HSE06 (relaxed in HSE06) run on V_O in a-In-Zn-O (In:Zn = 2:1), 168-atom sample no. 3, Fermi level at the conduction band minimum, against ½O2 (remark: a learned potential made the glass; not checked against measurements; corrected for the glass's own relaxation) finished: formation energy of the energetically most favourable site, charge +2 = 1.35 eV
DFT-r2SCAN run on interstitial H in amorphous InGaZnO4 of low density (5.53 g/cm³), 168-atom sample no. 1, Fermi level at the conduction band minimum, against ½H2 (remark: a learned potential made the glass; not checked against measurements; includes a lasting rearrangement of the glass) finished: defect formation energy at the lowest-energy site (q = -1, OH beside two trapped electrons) = 0.07 eV
DFT-r2SCAN run on oxygen vacancy in amorphous In–Ga–Zn–O (In:Ga:Zn = 1:2:1), 171-atom sample no. 3, Fermi level at the conduction band minimum, against ½O2 (remark: a learned potential made the glass; not checked against measurements) finished: formation energy of the energetically most favourable site, charge 0 = 2.75 eV
DFT-HSE06 run on interstitial H in amorphous In-Ga-Zn oxide (In:Ga:Zn = 2:1:3), 162-atom sample no. 2, Fermi level at the conduction band minimum, against ½H2 (remark: a learned potential made the glass; not checked against measurements) finished: formation energy of the energetically most favourable site, charge +1 = -1.29 eV, defect formation energy at the lowest-energy site (q = -1, only the hydride counted for q = -1) = 0.66 eV
HSE06 (relaxed in HSE06) run on amorphous indium gallium zinc oxide (In:Ga:Zn = 4:1:1 in atomic ratio) with interstitial hydrogen, 174-atom sample no. 5, Fermi level at the conduction band minimum, against ½H2 (remark: a learned potential made the glass; not checked against measurements; includes a lasting rearrangement of the glass) finished: defect formation energy at the lowest-energy site (q = -1, OH beside two trapped electrons) = 0.31 eV
HSE06 (relaxed in HSE06) run on oxygen vacancy in amorphous In–Ga–Zn–O (In:Ga:Zn = 1:3:6), 154-atom sample no. 7, Fermi level at the conduction band minimum, against ½O2 (remark: a learned potential made the glass; not checked against measurements) finished: formation energy of the energetically most favourable site, charge +2 = 2.89 eV, formation energy of the energetically most favourable site, charge 0 = 2.38 eV
DFT-r2SCAN run on V_O in a-In-Zn-O (In:Zn = 1:2), 156-atom sample no. 7, Fermi level at the conduction band minimum, against ½O2 (remark: a learned potential made the glass; not checked against measurements; corrected for the glass's own relaxation) finished: formation energy of the energetically most favourable site, charge +2 = 1.29 eV, formation energy of the energetically most favourable site, charge 0 = 3.04 eV
HISS run on oxygen vacancy in amorphous In–Ga–Zn–O (In:Ga:Zn = 2:3:1), 174-atom sample no. 4, Fermi level at the conduction band minimum, against ½O2 (remark: a learned potential made the glass; not checked against measurements) finished: formation energy of the energetically most favourable site, charge 0 = 2.83 eV
HISS run on amorphous indium gallium zinc oxide (In:Ga:Zn = 3:2:1 in atomic ratio) with interstitial hydrogen, 174-atom sample no. 5, Fermi level at the conduction band minimum, against ½H2 (remark: a learned potential made the glass; not checked against measurements; includes a lasting rearrangement of the glass) finished: defect formation energy at the lowest-energy site (q = -1, OH beside two trapped electrons) = -0.29 eV
HISS run on V_O in a-In-Ga-O (In:Ga = 3:1), 180-atom sample no. 5, Fermi level at the conduction band minimum, against ½O2 (remark: a learned potential made the glass; not checked against measurements; corrected for the glass's own relaxation) finished: formation energy of the energetically most favourable site, charge +2 = 1.71 eV
DD-PBE0 run on interstitial hydrogen in amorphous indium gallium oxide (In:Ga = 2:1), 180-atom sample no. 7, Fermi level at the conduction band minimum, against ½H2 (remark: a learned potential made the glass; not checked against measurements) finished: formation energy of the energetically most favourable site, charge +1 = -1.18 eV, defect formation energy at the lowest-energy site (q = -1, only the hydride counted for q = -1) = 0.45 eV, defect formation energy at the lowest-energy site (q = -1, OH beside two trapped electrons) = 0.43 eV
HISS run on a-Ga₂O₃ with interstitial H, 180-atom sample no. 5, Fermi level at the conduction band minimum, against ½H2 (remark: a learned potential made the glass; not checked against measurements; includes a lasting rearrangement of the glass) finished: defect formation energy at the lowest-energy site (q = -1, OH beside two trapped electrons) = -1.00 eV
DD-PBE0 run on interstitial H in amorphous Ga-Zn oxide (Ga:Zn = 5:1), 174-atom sample no. 2, Fermi level at the conduction band minimum, against ½H2 (remark: a learned potential made the glass; not checked against measurements; includes a lasting rearrangement of the glass) finished: defect formation energy at the lowest-energy site (q = -1, OH beside two trapped electrons) = -0.67 eV
DFT-HSE06 run on amorphous indium gallium zinc oxide (In:Ga:Zn = 3:1:1 in atomic ratio) with interstitial hydrogen, 168-atom sample no. 1, Fermi level at the conduction band minimum, against ½H2 (remark: a learned potential made the glass; not checked against measurements) finished: formation energy of the energetically most favourable site, charge +1 = -1.28 eV, defect formation energy at the lowest-energy site (q = -1, only the hydride counted for q = -1) = 0.96 eV
HISS run on V_O in a-In-Zn-O (In:Zn = 1:3), mean over samples, Fermi level at the conduction band minimum, against ½O2 (remark: a learned potential made the glass; not checked against measurements) finished: formation energy of the energetically most favourable site, charge +2 = 2.55 eV, formation energy of the energetically most favourable site, charge 0 = 2.72 eV
DFT-HSE06 run on amorphous indium gallium zinc oxide (In:Ga:Zn = 2:1:1 in atomic ratio) with interstitial hydrogen, 171-atom sample no. 1, Fermi level at the conduction band minimum, against ½H2 (remark: a learned potential made the glass; not checked against measurements; includes a lasting rearrangement of the glass) finished: defect formation energy at the lowest-energy site (q = -1, OH beside two trapped electrons) = 0.06 eV
HISS run on oxygen vacancy in amorphous In–Ga–Zn–O (In:Ga:Zn = 2:1:2), 161-atom sample no. 6, Fermi level at the conduction band minimum, against ½O2 (remark: a learned potential made the glass; not checked against measurements) finished: formation energy of the energetically most favourable site, charge +2 = 2.72 eV, formation energy of the energetically most favourable site, charge 0 = 2.99 eV
DD-PBE0 run on V_O in a-In-Ga-O (In:Ga = 1:1), 180-atom sample no. 2, Fermi level at the conduction band minimum, against ½O2 (remark: a learned potential made the glass; not checked against measurements) finished: formation energy of the energetically most favourable site, charge 0 = 2.62 eV
HSE06 (relaxed in HSE06) run on a-In₂O₃ with interstitial H, mean over samples, Fermi level at the conduction band minimum, against ½H2 (remark: a learned potential made the glass; not checked against measurements) finished: formation energy of the energetically most favourable site, charge +1 = -1.64 eV, defect formation energy at the lowest-energy site (q = -1, only the hydride counted for q = -1) = 1.06 eV
HISS run on V_O in a-Ga-Zn-O (Ga:Zn = 2:1), 168-atom sample no. 4, Fermi level at the conduction band minimum, against ½O2 (remark: a learned potential made the glass; not checked against measurements) finished: formation energy of the energetically most favourable site, charge +2 = 4.66 eV, formation energy of the energetically most favourable site, charge 0 = 3.30 eV
HSE06 (relaxed in HSE06) run on oxygen vacancy in amorphous In–Ga–Zn–O (In:Ga:Zn = 1:4:1), 174-atom sample no. 1, Fermi level at the conduction band minimum, against ½O2 (remark: a learned potential made the glass; not checked against measurements) finished: formation energy of the energetically most favourable site, charge +2 = 2.17 eV
DFT-r2SCAN run on V_O in a-In-Zn-O (In:Zn = 5:1), 174-atom sample no. 4, Fermi level at the conduction band minimum, against ½O2 (remark: a learned potential made the glass; not checked against measurements) finished: formation energy of the energetically most favourable site, charge +2 = 1.00 eV, formation energy of the energetically most favourable site, charge 0 = 2.61 eV
DFT-r2SCAN run on interstitial hydrogen in amorphous gallium zinc oxide (Ga:Zn = 1:2), 156-atom sample no. 6, Fermi level at the conduction band minimum, against ½H2 (remark: a learned potential made the glass; not checked against measurements; the trap may ionise in a larger cell; includes a lasting rearrangement of the glass) finished: defect formation energy at the lowest-energy site (q = -1, OH beside two trapped electrons) = 0.23 eV
DFT-r2SCAN run on an O vacancy in amorphous In-Ga-Zn oxide (In:Ga:Zn = 4:2:3), 168-atom sample no. 1, Fermi level at the conduction band minimum, against ½O2 (remark: a learned potential made the glass; not checked against measurements) finished: formation energy of the energetically most favourable site, charge 0 = 2.92 eV
DFT-HSE06 run on oxygen vacancy in amorphous In–Ga–Zn–O (In:Ga:Zn = 10:1:1), 177-atom sample no. 5, Fermi level at the conduction band minimum, against ½O2 (remark: a learned potential made the glass; not checked against measurements) finished: formation energy of the energetically most favourable site, charge +2 = 1.19 eV, formation energy of the energetically most favourable site, charge 0 = 1.90 eV
HSE06 (relaxed in HSE06) run on amorphous indium gallium zinc oxide (In:Ga:Zn = 1:1:2 in atomic ratio) with interstitial hydrogen, 162-atom sample no. 8, Fermi level at the conduction band minimum, against ½H2 (remark: a learned potential made the glass; not checked against measurements; includes a lasting rearrangement of the glass) finished: defect formation energy at the lowest-energy site (q = -1, OH beside two trapped electrons) = -0.25 eV
DFT-HSE06 run on interstitial H in amorphous In-Ga-Zn oxide (In:Ga:Zn = 3:1:2), 168-atom sample no. 3, Fermi level at the conduction band minimum, against ½H2 (remark: a learned potential made the glass; not checked against measurements) finished: formation energy of the energetically most favourable site, charge +1 = -1.28 eV, defect formation energy at the lowest-energy site (q = -1, only the hydride counted for q = -1) = 0.78 eV
HSE06 (relaxed in HSE06) run on an O vacancy in amorphous In-Zn oxide (In:Zn = 1:1), 162-atom sample no. 5, Fermi level at the conduction band minimum, against ½O2 (remark: a learned potential made the glass; not checked against measurements; corrected for the glass's own relaxation) finished: formation energy of the energetically most favourable site, charge +2 = 1.69 eV
HISS run on amorphous indium gallium zinc oxide (In:Ga:Zn = 1:1:4 in atomic ratio) with interstitial hydrogen, 156-atom sample no. 2, Fermi level at the conduction band minimum, against ½H2 (remark: a learned potential made the glass; not checked against measurements; includes a lasting rearrangement of the glass) finished: defect formation energy at the lowest-energy site (q = -1, OH beside two trapped electrons) = 0.06 eV
HSE06 (relaxed in HSE06) run on interstitial H in amorphous In-Ga-Zn oxide (In:Ga:Zn = 2:2:1), 168-atom sample no. 3, Fermi level at the conduction band minimum, against ½H2 (remark: a learned potential made the glass; not checked against measurements; includes a lasting rearrangement of the glass) finished: defect formation energy at the lowest-energy site (q = -1, OH beside two trapped electrons) = -0.21 eV
DD-PBE0 run on interstitial hydrogen in amorphous gallium zinc oxide (Ga:Zn = 1:1), 162-atom sample no. 2, Fermi level at the conduction band minimum, against ½H2 (remark: a learned potential made the glass; not checked against measurements; includes a lasting rearrangement of the glass) finished: defect formation energy at the lowest-energy site (q = -1, OH beside two trapped electrons) = -0.80 eV
DFT-r2SCAN run on oxygen vacancy in amorphous In–Ga–Zn–O (In:Ga:Zn = 5:1:3), 168-atom sample no. 6, Fermi level at the conduction band minimum, against ½O2 (remark: a learned potential made the glass; not checked against measurements) finished: formation energy of the energetically most favourable site, charge +2 = 1.36 eV, formation energy of the energetically most favourable site, charge 0 = 2.75 eV